Computed values

When a periodically ordered alloy containing 1 Bi_Ge per 16 Ge lattice sites in Ge (Fd-3m, no. 227) (neutral Ge15Bi supercell, space group F-43m, uniaxial tension along [111], all other stress components relaxed) is calculated with DFT-r2SCAN, the interatomic distance for the most elongated Ge–Ge neighbor pair under 0% tensile strain is 2.504 Å, the interatomic distance for the most elongated Ge–Ge neighbor pair under 1% tensile strain is 2.519 Å, the interatomic distance for the most elongated Ge–Ge neighbor pair under 2.5% tensile strain is 2.546 Å, the interatomic distance for the most elongated Ge–Ge neighbor pair under 5% tensile strain is 2.598 Å, the interatomic distance for the most elongated Ge–Ge neighbor pair under 7.5% tensile strain is 2.660 Å and the interatomic distance for the most elongated Ge–Ge neighbor pair under 10% tensile strain is 2.731 Å.